First-principles data

## Ti4C2TeSe3 (space group Amm2, #38)
PET-MAD-S 1.6 (machine-learned potential) results
remark: doubtful: it includes the strain energy of another functional's geometry
energy of mixing from Ti2CTe2 and Ti2CSe2 in the I4/mmm structure: -4.655 meV/atom